First-principles data

Within r2SCAN+rVV10, (Mg, Ta) co-doped layered hexagonal GaN with 25% Mg and 12.5% Ta on the cation sites, layers held flat (zero stress, one Ga₃₀Mg₁₂Ta₆N₄₈ special quasirandom structure (SQS)) is found to have an average volume per cation of 22.79 Å^3 and an axial ratio of 1.313.

polar orthorhombic (Pca21) ZrO2 with Er on 6.25% of the cation sites and compensating vacancies on 1.56% of the O sites (stress-free, one quasi-random Zr30Er2O63 cell, uniform polarization reversal with the polar and spacer layers swapping roles) was studied in r2SCAN+rVV10 (remark: 4f levels left out), where its volume per cation site (TS) equals 34.24 Å^3 and its calculated energy gap (at the transition state) equals 4.04 eV.

Ca-Ti co-doped wurtzite GaN with 4.17% Ca and 4.17% Ti on the cation sites (fully relaxed, one Ga₄₄Ca₂Ti₂N₄₈ SQS, lowest unconstrained polarization switching pathway found for 48 f.u.) was studied in r2SCAN+rVV10, where its volume per cation site (TS) equals 23.70 Å^3, its c/a at the transition state equals 1.643 and its calculated energy gap (at the transition state) equals 2.17 eV.

Within r2SCAN+rVV10, strontium-doped tetragonal Hf₀.₅Zr₀.₅O₂ (space group P42/nmc) with Sr on 9.38% of its cation sites and compensating vacancies on 4.69% of its O sites (zero stress, one Zr₁₅Hf₁₄Sr₃O₆₁ special quasirandom structure (SQS)) (remark: the tetragonal cell is distorted, and is tetragonal only on average; nearer to cubic than to tetragonal) is found to have an average volume per cation of 33.80 Å^3.

Within r2SCAN+rVV10, polar Pca2₁ Hf₀.₅Zr₀.₅O₂ with cation-site fractions of 6.25% In and 6.25% Ta (zero stress, one Hf₁₄Zr₁₄In₂Ta₂O₆₄ special quasirandom structure (SQS)) is found to have an average volume per cation of 33.44 Å^3 and a mean polar displacement of the anions from their fluorite sites of 0.285 Å.

antipolar orthorhombic (Pbca) ZrO₂ with Sn on 3.12% of cation sites and uncompensated O vacancies on 1.56% of O sites (zero stress, one Zr₃₁SnO₆₃ special quasirandom structure (SQS)) was studied in r2SCAN+rVV10, where its average volume per cation equals 33.70 Å^3.

the P21/c monoclinic phase of Hf₀.₅Zr₀.₅O₂ with Ge dopants occupying 6.25% of cation sites (Hf₁₅Zr₁₅Ge₂O₆₄ SQS supercell, one configuration, matched to the polar phase's (001) plane at +3% biaxial strain, own lowest-energy orientation) was studied in r2SCAN+rVV10, where its average volume per cation equals 35.13 Å^3 and its σ∥ (mean in-plane stress, tensile positive) equals 4.9 GPa.

Within r2SCAN+rVV10, HfO₂ in space group Pca2₁ (No. 29) ((001) film, -3% biaxial strain, homogeneous switching with exchange of the polar and spacer layers) is found to have a volume per cation site (TS) of 31.76 Å^3 and a calculated energy gap (at the transition state) of 5.06 eV.

Ti-substituted Pca2₁ Hf₀.₅Zr₀.₅O₂, 25% of cation sites (zero stress, single Hf₁₂Zr₁₂Ti₈O₆₄ SQS, homogeneous polarization switching via Pbcm, O ions crossing the cation planes) was studied in r2SCAN+rVV10, where its volume per cation site (TS) equals 31.58 Å^3 and its calculated energy gap (at the transition state) equals 3.13 eV.

La-Ta co-doped m-ZrO₂ (P21/c), 6.25 cat% La and 6.25 cat% Ta (Zr₂₈La₂Ta₂O₆₄ SQS supercell, one configuration, matched to the polar phase's (001) plane at -2% biaxial strain, own lowest-energy orientation) was studied in r2SCAN+rVV10, where its average volume per cation equals 34.49 Å^3 and its σ∥ (mean in-plane stress, tensile positive) equals -9.3 GPa.

Within r2SCAN+rVV10, Ba-doped orthorhombic Pbcn HfO₂ with 3.12% of cation sites doped and charge-compensating O vacancies on 1.56% of O sites (Hf₃₁BaO₆₃ SQS supercell, one configuration, matched to the polar phase's (001) plane at +1% biaxial strain, own lowest-energy orientation) is found to have an average volume per cation of 37.39 Å^3 and a σ∥ (mean in-plane stress, tensile positive) of 7.5 GPa.

wurtzite AlN with In on 8.33% of the cation sites ((0001) film at -3% biaxial strain, one quasi-random Al44In4N48 cell, uniform polarization reversal through the layered hexagonal structure) was studied in r2SCAN+rVV10, where its volume per cation site (TS) equals 19.74 Å^3, its c/a at the transition state equals 1.616 and its calculated energy gap (at the transition state) equals 3.42 eV.

polar orthorhombic (Pca21) HfO2 with Zr on 25% of the cation sites, with the dopants filling adjacent cation planes in turn, normal to the polar phase's a axis (stress-free, Hf24Zr8O64 cell) was studied in r2SCAN+rVV10, where its average volume per cation equals 33.29 Å^3 and its mean polar displacement of the anions from their fluorite sites equals 0.288 Å.

Within r2SCAN+rVV10, polar orthorhombic ZrO₂ (space group 29) with cation-site Sc at 6.25% and compensating O vacancies on 1.56% of the O sublattice ((111) thin film, 0% epitaxial strain, one Zr₃₀Sc₂O₆₃ SQS supercell, lowest unconstrained path found for ferroelectric switching of 32 f.u.) is found to have a volume per cation site (TS) of 33.87 Å^3 and a calculated energy gap (at the transition state) of 4.28 eV.

Ce-substituted Pca2₁ Hf₀.₅Zr₀.₅O₂, 6.25% of cation sites (Hf₁₅Zr₁₅Ce₂O₆₄ SQS (one configuration), (001) film strained biaxially by +1%, collective polarization reversal, o-t-o path) was studied in r2SCAN+rVV10 (remark: the tetragonal structure is no minimum here, so the path may pass by others), where its volume per cation site (TS) equals 34.52 Å^3 and its calculated energy gap (at the transition state) equals 2.65 eV.

tetragonal (P42/nmc) HfO2 with Sc on 12.5% of the cation sites and Nb on 12.5% of the cation sites (stress-free, one quasi-random Hf24Sc4Nb4O64 cell) was studied in r2SCAN+rVV10, where its average volume per cation equals 32.93 Å^3.

Within r2SCAN+rVV10, polar orthorhombic (Pca21) HfO2 with Co on 9.38% of the cation sites and compensating vacancies on 4.69% of the O sites (stress-free, one quasi-random Hf29Co3O61 cell) is found to have an average volume per cation of 32.84 Å^3, a mean polar displacement of the anions from their fluorite sites of 0.236 Å and a total spin magnetic moment per cell, from a ferromagnetic starting configuration of 9 μB.

Within r2SCAN+rVV10, Ge-substituted Pca2₁ Hf₀.₅Zr₀.₅O₂, 9.38% of cation sites (zero stress, single Zr₁₅Hf₁₄Ge₃O₆₄ SQS, homogeneous polarization switching via Pbcm, O ions crossing the cation planes) is found to have a volume per cation site (TS) of 32.23 Å^3 and a calculated energy gap (at the transition state) of 3.94 eV.

Within r2SCAN+rVV10, zinc-doped wurtzite BeO (33.3% of cation sites) (zero stress, one Be₃₂Zn₁₆O₄₈ special quasirandom structure (SQS)) is found to have an average volume per cation of 16.54 Å^3, an axial ratio of 1.621 and an average internal structural parameter u of 0.3778.

Within r2SCAN+rVV10, barium-doped tetragonal ZrO₂ (space group P42/nmc) with Ba on 3.12% of its cation sites and compensating vacancies on 1.56% of its O sites (Zr₃₁BaO₆₃ SQS supercell, one configuration, matched to the polar phase's (111) plane at 0% biaxial strain, own lowest-energy orientation) is found to have an average volume per cation of 34.10 Å^3 and a σ∥ (mean in-plane stress, tensile positive) of 0.7 GPa.

orthorhombic Pca2_1 HfO₂ doped with Si on 6.25% of the cation sites, with uncompensated vacancies on 1.56% of the O sites (stress-free, one SQS (Hf₃₀Si₂O₆₃), homogeneous switching, polar layers become spacers and spacers become polar) was studied in r2SCAN+rVV10 (remark: another path to the same state is lower), where its volume per cation site (TS) equals 34.37 Å^3 and its calculated energy gap (at the transition state) equals 2.07 eV.

Within r2SCAN+rVV10, zinc blende GaN with Zn on 8.33% of the cation sites and Nb on 4.17% of the cation sites (stress-free, one quasi-random Ga42Zn4Nb2N48 cell) is found to have an average volume per cation of 23.00 Å^3.

layered hexagonal (held flat) AlN with La on 8.33% of the cation sites (clamped to the wurtzite phase's (0001) plane at -3% biaxial strain, one quasi-random Al44La4N48 cell) was studied in r2SCAN+rVV10, where its average volume per cation equals 22.49 Å^3, its axial ratio equals 1.770 and its σ∥ (mean in-plane stress, tensile positive) equals -21.6 GPa.

Within r2SCAN+rVV10, Dy-doped antipolar orthorhombic Pbca Hf₀.₅Zr₀.₅O₂ with 18.8% Dy on the cation sites and 4.69% charge-compensating O vacancies on the O sites (zero stress, one Hf₁₃Zr₁₃Dy₆O₆₁ special quasirandom structure (SQS)) (remark: the antipolar phase is strongly distorted; a more distorted form of the stress-free antipolar phase is lower) is found to have an average volume per cation of 34.31 Å^3.